[SevenNet-l3i5 (machine-learned potential)] Pd4Pt4Ag (I4/mmm): elastic Debye temperature = 246.2 K
[DFT (PBEsol)] In3Ga3P5As (P3m1): elastic Debye temperature = 329.1 K
[DFT (PBEsol)] MgGa2GeN4 (Pmm2): elastic Debye temperature = 605.1 K
[MACE-MPA-0 (machine-learned potential)] La6Sc2SO (Fm-3m): elastic Debye temperature = 236.9 K
[DFT (PBEsol)] BeZn4S5 (I-4m2): elastic Debye temperature = 396.1 K
[DFT (r2SCAN)] MgLaAuP2 (P3m1): elastic Debye temperature = 303.3 K
[DFT (PBEsol)] MgLaAg2 (R-3m): elastic Debye temperature = 213.2 K
[DFT (PBEsol)] NbNi5 (Cmmm): elastic Debye temperature = 477.4 K
[DFT (PBEsol)] Ta2NiPdAl2 (C2/m): elastic Debye temperature = 444.2 K
[DFT (PBEsol)] ordered Ga0.75Al0.25As0.5Sb0.5 (Pmm2): elastic Debye temperature = 287.7 K
[PET-MAD-S 1.6 (machine-learned potential)] Tl2Sn2S3 (C2/m): elastic Debye temperature = 161.2 K
[DFT (PBEsol)] MgZnInSn (P3m1): elastic Debye temperature = 181.7 K
[DFT (PBEsol)] Ru3Al5 (Pmm2): elastic Debye temperature = 456.0 K
[DFT (PBEsol)] Li2CrOCl5 (Cm): elastic Debye temperature = 206.2 K
[DFT (PBEsol)] ZnGeN2 (R-3m): elastic Debye temperature = 588.5 K
[hybrid DFT (HSE06)] SrPtSb2 (Cmmm): elastic Debye temperature = 194.0 K
[rVV10] MoGeO2 (C2/m): elastic Debye temperature = 460.4 K
[hybrid DFT (HSE06)] SrGaAlTe4 (P4/nbm): elastic Debye temperature = 182.0 K
[DFT (PBEsol)] ordered RbNa0.5Li0.5Se (P-4m2): elastic Debye temperature = 199.4 K
[DFT (PBEsol)] KCaSb (P4/nmm): elastic Debye temperature = 181.8 K
[DFT (PBEsol)] YTlSSe (P-6m2): elastic Debye temperature = 223.8 K
[PET-OMat-S (machine-learned potential)] BaMnSn (P4/nmm): elastic Debye temperature = 174.2 K
[DFT (PBEsol)] SrGa2Se2Te2 (Cccm): elastic Debye temperature = 197.6 K
[DFT (PBEsol)] Li2RbPSe4 (I-42m): elastic Debye temperature = 208.7 K
[DFT (PBEsol)] Ba3ZrSnPbO9 (P3m1): elastic Debye temperature = 459.0 K
[hybrid DFT (HSE06)] NbRh2Zn (I4/mmm): elastic Debye temperature = 402.6 K
[DFT (PBEsol)] ordered Rb0.5K0.5CaAs (P4mm): elastic Debye temperature = 197.5 K
[hybrid DFT (HSE06)] Sr4CaS5 (I4/mmm): elastic Debye temperature = 354.5 K
[DFT (PBEsol)] Al5Bi3Se3 (Pmm2): elastic Debye temperature = 188.5 K
[DFT (PBEsol)] Cd3Zn4S6Se (R3m): elastic Debye temperature = 272.1 K
[hybrid DFT (HSE06)] K2CdSiS4 (C2): elastic Debye temperature = 190.7 K
[DFT (PBEsol)] ordered Ga2.5Al0.5As2N (P3m1): elastic Debye temperature = 328.2 K